Calculated properties

optB88-vdW//rev-vdW-DF2 predicts that CCHCH2CCCHCHC on Ir(111) (remark: the same calculation in rev-vdW-DF2 missed its lab check) has a formation energy (against CH4(g) and H2(g)) of 7.45 eV.
LAK gives MnP-type NiSi in Pnma (remark: not checked against measurements) a ballistic conductance per area (across the (001) plane) of 0.510 ×10¹⁵ S/m², a ballistic conductance per area (across the (100) plane) of 0.631 ×10¹⁵ S/m², a ballistic conductance per area (across the (010) plane) of 0.559 ×10¹⁵ S/m², a ballistic conductance per area (across the (110) plane) of 0.599 ×10¹⁵ S/m², a ballistic conductance per area (across the (101) plane) of 0.619 ×10¹⁵ S/m² and a ballistic conductance per area (across the (011) plane) of 0.559 ×10¹⁵ S/m².
r2SCAN meta-GGA gives interstitial hydrogen in amorphous gallium zinc oxide (Ga:Zn = 1:1) (-1 charge, hydroxyl H on an O linked to Ga at 1.91 Å and Zn at 2.03, 2.12 Å, next O at 1.59 Å from H) (remark: a learned potential made the glass; this method's wavenumbers just missed their lab check) a harmonic O-H stretch wavenumber of 2562 cm-1, a O-H bond length of 1.027 Å and a Bader charge of H of 0.64 e.
HSE06 hybrid DFT gives Cr_Si in β-Si3N4 (charge -2, spin 2, about Cs symmetry, nucleus: Si with 4 N at 1.64 to 1.76 Å, 2.93 Å from the atom with the most spin, mean of 2 alike) (remark: the isotropic part lacks core polarization) a principal ²⁹Si hyperfine value (smallest in size) of -5.21 MHz, a principal ²⁹Si hyperfine value (middle in size) of -6.08 MHz and a principal ²⁹Si hyperfine value (largest in size) of -7.13 MHz.
optB88-vdW//r²SCAN+rVV10 gives the reaction AlEt3 → C6H14Al* + H* (by C-H scission; AlEt3 = triethylaluminium) at a full inhibitor layer of (dimethylamino)trimethylsilane (bound by SiMe3(NMe2) → SiC5H14N* + ½ H2; 2.0 per nm²) on W(110) (clean surface) (1.48 nm² of surface per supercell) (remark: not checked against measurements; the top may be a constrained point on the way into the layer) a transition-state energy (relative to the separated reactants) of -0.07 eV and a shift of the transition-state energy by the inhibitor (inhibited less uninhibited surface, each at its best site) of 1.67 eV.
r2SCAN meta-GGA predicts that an O atom (neighbours In at 2.07 Å (which has 5 O), In at 2.07 Å (6 O), In at 2.08 Å (6 O)) in amorphous In-Ga-O with In:Ga = 1:1 (defect-free, melt-quenched sample 2) (remark: not checked against measurements; a learned potential made the glass) has an initial-state O 1s binding-energy shift (relative to its element's mean in the defect-free film) of -0.42 eV.
r²SCAN+rVV10 predicts that the band of the C-C stretch of CH bonded to two C and Ru (mixed with the bend of CH bonded to two C and Ru; the 3rd highest in wavenumber of 4 such; one mode per cell) at the reacting site after the step aniline → NHPh* + H* (aniline dissociates at a bond to H) on bare ruthenium (0001) substrate (computational cell 1.0 nm² in area) (remark: the product may have lower forms) has a mean length of the stretching bonds of 1.435 Å, a Cartesian force constant between the bond's two atoms (along the bond) of 26.2 eV/Å² and a share of the named motion in the band of 43 %.
DFT (PBEsol) gives the band of the O-H stretch of hydrogen-bonded OH bonded to Si (the higher in wavenumber of 2 such; 7 modes per cell) on α-quartz SiO2(0001) with 9.7 geminal silanols per nm² (1.4 nm² cell) (remark: such values missed their lab check in r2SCAN+rVV10) a harmonic wavenumber (intensity-weighted mean) of 3377 cm-1.
r²SCAN + SOC + Boltzmann transport with a constant mean free path gives ZrNiAl in P-62m (r2SCAN structure) (remark: the same calculation in r2SCAN missed its lab check; so anisotropic that a polycrystal's value can lie far from the mean) an ordinary weak-field Hall coefficient at 295 K (negative if electron-like) (field along a) of -0.803 ×10⁻¹⁰ m³/C, an ordinary weak-field Hall coefficient at 295 K (negative if electron-like) (field along c) of 72.3 ×10⁻¹⁰ m³/C and an ordinary weak-field Hall coefficient at 295 K (negative if electron-like) (averaged over directions) of 23.6 ×10⁻¹⁰ m³/C.
r²SCAN-D4//ωB97X-D3(BJ) gives gaseous IrMeCl2 (name: dichloro(methyl)iridium) (remark: not checked against measurements) a vertical ionization energy of 9.13 eV, a vertical electron affinity of 2.35 eV, an adiabatic electron affinity of 2.52 eV and an anion vertical detachment energy of 2.66 eV.
PBEsol on rescaled r²SCAN geometries predicts that F at a vacancy trap on the Si sublattice of TaSi2 in P6222 (remark: not checked against measurements) has a log10 of the vacancies per host atom needed to trap half of the F (100 °C) of -38.1, a log10 of the vacancies per host atom needed to trap half of the F (400 °C) of -21.2 and a log10 of the vacancies per host atom needed to trap half of the F (800 °C) of -13.4.
harmonic transition-state theory on optB88-vdW//rev-vdW-DF2 predicts that the reaction Al(hfac)I2* → Al(hfac)I* + I* on Al-terminated θ-CuAl2(001) (hfac: hexafluoroacetylacetonate) (remark: the same calculation in rev-vdW-DF2 missed its lab check on barriers; an earlier saddle may be higher) has a log10 of the backward rate constant in s⁻¹ (300 °C, per site at unit coverages) of 10.7 and a log10 of the reaction probability per collision from the gas (300 °C) of 0.0.
r²SCAN ΔSCF on r²SCAN+rVV10 geometries gives a C atom (bonded to 2 O and C, and to Ru of the surface) of intact adsorbed EtCOOH on clean (110) surface of RuAl (1.00 nm⁻² coverage) (remark: not checked against measurements) a core-level C 1s binding-energy shift (relative to C bonded to 2 O and C in gaseous EtCOOH, after adding the adsorbate-free surface's work function) of -3.58 eV, an initial-state part of the C 1s shift (relative to C bonded to 2 O and C in gaseous EtCOOH, after adding the adsorbate-free surface's work function) of 0.51 eV and a final-state (screening) part of the C 1s shift (relative to C bonded to 2 O and C in gaseous EtCOOH, after adding the adsorbate-free surface's work function) of -4.09 eV.
DFT-LDA gives wurtzite Al0.67Sc0.33N with La on 16.7% of the cation sites ((0001) film at 0% biaxial strain, one quasi-random Al24Sc16La8N48 cell) (remark: the same calculation in r2SCAN+rVV10 missed its lab check) an electromechanical coupling kt² of 16.2 %.
optB88-vdW//r²SCAN+rVV10 gives the reaction SiMe2(NMe2)2 → SiMe2(NMe2)* + NMe2* (SiMe2(NMe2)2 = bis(dimethylamino)dimethylsilane) on amorphous HfO2 surface with an OH density of 6.7 nm⁻² (1.19 nm² of surface per supercell) (remark: not checked against measurements; one patch of a glass that a learned potential made; other bonds change too) a reaction energy (from the separated reactants to the adsorbed products, with the surface annealed) of -0.76 eV.
r²SCAN-D4//ωB97X-D3(BJ) predicts that the gas-phase dissociative ionization e⁻ + SbH2(tBu) → SbH2⁺ + tBu + 2 e⁻ (remark: not checked against measurements) has a thermochemical threshold energy at 0 K of 10.64 eV.
rev-vdW-DF2 predicts that SF6 adsorbed on bare Cu(111) (coverage 1.14 per nm², intact) (remark: the same calculation in r2SCAN+rVV10 missed its lab check; at best metastable, as a reacted form is lower in r2SCAN+rVV10) has an adsorption energy (negative if bound) of -0.18 eV.
ωB97M-V/C-PCM//B3LYP-D4 predicts that the aqueous cleavage of the Si-O bond of Si(OH)3-OH by HF with acetic acid (with 3 extra water molecules treated explicitly, 1 mol L⁻¹ preassembled etchant, via an associative pathway) (remark: this method missed its lab check) has a Gibbs energy of the product complex relative to the separated reactants (25 °C) of -3.0 kJ/mol.
PBEsol on rescaled r²SCAN geometries (VASP) predicts that Cd_Al at the (111) intrinsic stacking fault in AlN in F-43m (net charge -1, measured from its energy in the bulk on whichever side of the polar fault is lower in energy) (remark: not checked against measurements; uncertain by about 0.02 eV from the potential step across the fault) has a site energy (0.3 Å from the fault's middle towards the cation face, in hexagonal stacking) of 0.475 eV, a site energy (2.2 Å from the fault's middle towards the anion face, in hexagonal stacking) of 0.136 eV and a site energy (4.7 Å from the fault's middle towards the anion face, in cubic stacking) of -0.022 eV.
DFT (PBEsol) gives polar orthorhombic (Pca21) Hf0.5Zr0.5O2 with Mg on 3.12% of the cation sites and compensating vacancies on 1.56% of the O sites (clamped to the polar phase's (001) plane at +2% biaxial strain, in its own lowest orientation, one quasi-random Zr16Hf15MgO63 cell) (remark: not checked against measurements) a shortest edge of the pseudocubic cell of 4.975 Å, a middle edge of the pseudocubic cell of 5.134 Å and a longest edge of the pseudocubic cell of 5.339 Å.
DFT-LDA gives Gd,Nb co-doped antipolar orthorhombic Pbca ZrO2 with 12.5% Gd and 12.5% Nb on the cation sites (relaxed lattice parameters and positions (zero stress), one Zr24Gd4Nb4O64 SQS, no configurational averaging) (remark: not checked against measurements) a shortest edge of the pseudocubic cell of 5.009 Å, a middle edge of the pseudocubic cell of 5.056 Å and a longest edge of the pseudocubic cell of 5.223 Å.
r²SCAN+rVV10 predicts that aluminum and titanium co-doped monoclinic HfO2 (P21/c) on 6.25% and 3.12% of cation sites respectively, with 1.56% of O sites vacant for charge compensation (relaxed lattice parameters and positions (zero stress), one Hf29Al2TiO63 SQS, no configurational averaging) has a monoclinic angle of 99.3 degrees and a volume per cation site of 33.96 Å³.
HSE06-D3(BJ)//r²SCAN+rVV10 predicts that the reaction O-H* + RuCp2 → O-Ru(C5H5)* + CpH (RuCp2 = bis(cyclopentadienyl)ruthenium) on amorphous TiO2 surface with an OH density of 4.1 nm⁻² (1.46 nm² of surface per supercell) (remark: not checked against measurements; one patch of a glass that a learned potential made) has a reaction energy (from the separated reactants to the adsorbed products) of 0.56 eV, a reaction energy (from the separated reactants to the separated products) of 0.89 eV and a desorption energy of the gaseous product of 0.33 eV.
PBEsol on r²SCAN geometries gives Ir on W's site in amorphous Ta40W35Si25 (mean over sites) (remark: not checked against measurements; a learned potential made the glass; only 2 sites gave a value) a substitution energy (against bulk Ir and bulk W) of -1.17 eV.